Calculated properties

Q: What does r2SCAN+rVV10 give for P63/mmc MoTe2(0001) on Pbcn MgTe2O5(010)?
A: The ideal work of separation is 0.348 J m⁻², the minimum atom–atom distance between film and substrate is 3.16 angstrom and the dipole-induced potential shift at the interface is -0.202 eV.

Q: What does r2SCAN+rVV10 give for Im-3m Nb(100) on I41/amd In2S3(001) (remark: this method failed a lab check: work of separation)?
A: The ideal work of separation is 2.93 J m⁻².

Task: estimate the r2SCAN+rVV10 result for the YbSi2 (10-11)/Cr2AlC (0001) interface.
Answer: ideal work of separation 3.72 J m⁻², minimum atom–atom distance between film and substrate 2.31 angstrom and Φ(film) − Φ(substrate) -0.554 eV

Q: What does r2SCAN+rVV10 give for the NbBO4 (110)/TlI (111) interface, coincidence cell 3?
A: The ideal work of separation is 0.304 J m⁻², the minimum atom–atom distance between film and substrate is 2.89 angstrom and the dipole-induced potential shift at the interface is 0.168 eV.

Task: estimate the r2SCAN+rVV10 result for I4/mmm SrO2(001) on R-3m CaGa2As2(10-14).
Answer: ideal work of separation 0.898 J m⁻², minimum atom–atom distance between film and substrate 1.79 angstrom and dipole-induced potential shift at the interface -0.0864 eV

Q: What does r2SCAN+rVV10 give for the Na (110)/VH2 (111) interface, coincidence cell 2?
A: The ideal work of separation is 0.938 J m⁻², the minimum atom–atom distance between film and substrate is 2.26 angstrom and the Φ(film) − Φ(substrate) is -1.58 eV.

Q: What does r2SCAN+rVV10 give for the Na (110)/CuAl2 (110) interface?
A: The ideal work of separation is 1.23 J m⁻², the minimum atom–atom distance between film and substrate is 2.79 angstrom and the Φ(film) − Φ(substrate) is -1.52 eV.

Q: What does r2SCAN+rVV10 give for Fm-3m ZrN(100) on Fm-3m ZrB12(100)?
A: The ideal work of separation is 2.65 J m⁻², the minimum atom–atom distance between film and substrate is 1.57 angstrom and the Φ(film) − Φ(substrate) is -2.73 eV.

Q: What does r2SCAN+rVV10 give for P6222 NbGe2(0001) on P-3c1 Mg4Ta2O9(0001) (remark: this method failed a lab check: work of separation)?
A: The ideal work of separation is 1.06 J m⁻².

Task: estimate the r2SCAN+rVV10 result for the BiOBr (001)/MgIn2S4 (100) interface.
Answer: ideal work of separation 0.187 J m⁻², minimum atom–atom distance between film and substrate 3.25 angstrom and dipole-induced potential shift at the interface -0.125 eV

Task: estimate the r2SCAN+rVV10 result for Fm-3m CrN(100) on F-43m SiGe(110).
Answer: ideal work of separation 1.29 J m⁻², minimum atom–atom distance between film and substrate 2.49 angstrom and dipole-induced potential shift at the interface -1.09 eV

Q: What does r2SCAN+rVV10 give for C2/m NbAs2(20-1) on F-43m CdTe(110) (remark: this method failed a lab check: work of separation)?
A: The ideal work of separation is 0.606 J m⁻².